[r²SCAN+rVV10] triclinic C₁₁H₉N₅O₆ [P1̄]: electron effective mass m* = 4.60 mₑ
[r²SCAN+rVV10] monoclinic zinc tetrafluoroborate [C2/c]: electron effective mass m* = 0.86 mₑ
[r²SCAN+rVV10] monoclinic AgGaTe₃ [C2/c]: electron effective mass m* = 0.41 mₑ
[r²SCAN+rVV10] triclinic C₁₆H₁₈ClNO [P1̄]: electron effective mass m* = 28.00 mₑ